| formula | space group | case | functional | remark | result |
|---|---|---|---|---|---|
| rhombohedral In2MgGeO6 | R3 | point defect N_O (site 2 of 2), 1 in every 24 substituted | DFT-LDA | - | total spin moment ms of the cell 1 μB; maximum local spin moment 0.663 μB |
| trigonal NbTa2Cr3C6 | P3m1 | point defect P_C (site 5 of 6), 1 in every 24 substituted | HISS | - | total spin moment ms of the cell 26.32 μB; maximum local spin moment 2.457 μB |
| orthorhombic ordered In0.25Al0.75P0.75As0.25 | Pmm2 | neutral point defect V_P (site 3 of 3), calculated in a cell of 64 atoms | DFT-LDA | - | total spin moment ms of the cell 1.001 μB; maximum local spin moment 0.035 μB |
| trigonal ordered Cd0.25Zn0.75S0.625Te0.375 | P3m1 | point defect Cu_Zn (site 5 of 6), 1 in every 18 substituted | r²SCAN+D3(BJ)-ATM | doubtful | total spin moment ms of the cell 0.216 μB; maximum local spin moment 0.044 μB |
| tetragonal MgLiFrTe2 | I-4m2 | neutral point defect V_Mg, calculated in a cell of 25 atoms | r2SCAN meta-GGA | - | total spin moment ms of the cell 2 μB; maximum local spin moment 0.263 μB |
| L12 Ni3Mn | Pm-3m | point defect Ga_Ni, 1 in every 24 substituted | HSE06 hybrid DFT | doubtful | total spin moment ms of the cell 46.75 μB |
| rhombohedral CrTi3N4 | R-3m | neutral point defect V_Ti (site 2 of 2), calculated in a cell of 32 atoms | HSEsol | - | total spin moment ms of the cell 10.6 μB; maximum local spin moment 2.435 μB |
| orthorhombic ordered In0.75Al0.25Sb | Amm2 | neutral point defect V_Sb (next to 2 Al and 2 In), calculated in a cell of 32 atoms | r²SCAN+D3(BJ)-ATM | - | total spin moment ms of the cell 1 μB; maximum local spin moment 0.143 μB |